RPBE predicts that HfB2 (space group No. 191) (AlB2 structure, sheared on the (0001) plane in the [2-1-10] direction, all other stresses zero) (remark: the same calculation in r2SCAN missed its lab check) has an ideal shear strength (ISS) taken as the first peak in true stress of 40.0 GPa.

r²SCAN predicts that WC (space group P-6m2) (WC-type structure, in shear on (10-11) along [-12-10], other stresses relaxed) (remark: this method missed its lab check) has an ideal shear strength (ISS) taken as the first peak in true stress of 37.9 GPa and a ratio of ideal shear strength to shear modulus of 0.138.